Computed values

Within RPBE//r2SCAN+rVV10, the reaction O-H* + TiCl4 → O-TiCl3* + HCl (first ligand exchange) on 4H-SiC(0001), with one OH on each top Si atom (0.98 nm² cell) (remark: r2SCAN+rVV10 missed its lab check on barriers; a higher saddle may lie on the way; on the hexagonally stacked one of this polytype's two terraces) is found to have an Ea (from the adsorbed state) of 1.86 eV, a TS energy relative to isolated reactants of 2.09 eV, a reverse energy barrier from the product state before desorption of 1.22 eV and an overall activation energy (maximum energy increase from any state to any later state, including desorption) of 2.09 eV. The etch step I2(g) → I (on its neighbour I) + I (on the site's own Ge), with the surface's Ge-I parted (the first reaction of I2 near the Ge-Ge back bond of (*Ge)GeI3; once the site has reacted with 2 HI) on Ge(111) with one H bonded to every outermost Ge atom (1.25 nm² supercell) was studied in r2SCAN+rVV10 (remark: this method missed its lab check on barriers; another bond may react more easily), where its intrinsic activation energy (relative to the adsorbed reactant) equals 0.91 eV, its transition state energy with respect to the separated reactants equals 0.25 eV and its reverse barrier equals 0.87 eV. Within HSE06-D3(BJ)//r2SCAN+rVV10, the etch step Cl(g) → Cl (on its neighbour Si), with none of the surface's bonds parted (the first reaction of Cl• near the Si-Si back bond of (*Si)2SiF2; once the site has reacted with 1 F2) on Si(100)-(2×1):F with one F on each dimer atom (1.18 nm² supercell) (remark: this method missed its lab check on barriers; a barrierless path may exist; a lower path may exist; another bond may react more easily; its electronic state is in doubt; semilocal DFT tends to lower or remove radicals' barriers; the etchant has already bound at the start; the path was followed in a higher electronic state; the saddle may be that of another motion) is found to have an activation energy referenced to the starting configuration of the path of 0.43 eV. The ligand transfer O* + WOF4 → O-WOF3* + F*, which hands F to a top Mo atom (originally bonded to 6 O) on bare α-MoO3(010) (1.29 nm² cell) was studied in RPBE//r2SCAN+rVV10 (remark: not checked against measurements; a higher saddle may lie on the way; a lower path may exist; the slab may be too thin), where its intrinsic activation energy (relative to the adsorbed reactant) equals 1.53 eV, its transition state energy with respect to the separated reactants equals 1.75 eV, its reverse barrier equals 0.12 eV and its overall activation barrier (maximum energy increase from any state to a subsequent one) equals 1.75 eV. The reaction Si3H8(g) → SiH(SiH3)2* + H* (dissociative adsorption; SiH(SiH3)2 goes to the Ge atom and H to the Sn atom) at the two atoms of one dimer (bare Ge and bare Sn) on Ge(001)-(2×1) with all other surface sites capped by H (2.56 nm² supercell) was studied in HSE06-D3(BJ)//r2SCAN+rVV10 (remark: r2SCAN+rVV10 missed its lab check on barriers; a lower path may exist), where its activation barrier from the adsorbed state equals 0.90 eV, its ETS relative to separated reactants equals 0.04 eV, its reverse barrier equals 1.98 eV and its effective energy barrier (largest climb from any state to any later state on the path) equals 0.90 eV. Within r2SCAN on r2SCAN+rVV10 geometries, the reaction Si-H + HBr → Si-Br + H2 of one molecule with one Si-H bond in hydrogenated amorphous silicon carbonitride (SiCN:H) with 21% H (modelled as Si46N32C26H28) (at the bond with the lowest transition state found) (remark: barely checked against measurements; the glass is a bond-switching model; this glass's gap and easiest reactions may be those of defects; probably about 0.2 eV too low, to judge by coupled cluster on molecules; the molecule may have easier ways to react) is found to have an activation barrier ΔE‡ referenced to the molecule's most stable precursor state at the bond of 0.61 eV. The etch step (*O)SiF3 + HF(g) + NH3(g) → *OH + NH3(g) + SiF4(g) (HF breaking the last Si-O back bond, with NH3 as the proton's relay; once the site has reacted with 1 HF) on α-quartz SiO2(0001) with 9.7 Q2 silanols (OH groups) per nm² (1.44 nm² supercell) was studied in HSE06-D3(BJ)//r2SCAN+rVV10 (remark: r2SCAN+rVV10 missed its lab check on barriers; a barrierless path may exist; a lower path may exist), where its activation energy barrier, intermediate as reference equals 1.46 eV, its transition state energy with respect to the separated reactants equals -0.26 eV, its transition-state energy relative to the adsorbed products equals 1.06 eV and its overall energy barrier, desorption included (largest energy rise from any state to any later state) equals 1.48 eV. Within r2SCAN+rVV10, the reaction Sn(NMe2)4 → Sn(NMe2)3* + NMe2* (dissociative adsorption) on adsorbate-free monoclinic HfO2(-111) (1.31 nm² supercell) (remark: this method missed its lab check on barriers; a higher saddle may lie on the way; a lower path may exist; crowded by its periodic images; the saddle covers only a later part of the step) is found to have an activation barrier from the adsorbed state of 0.59 eV, an ETS relative to separated reactants of -2.89 eV and an effective energy barrier (largest climb from any state to any later state on the path) of 0.59 eV.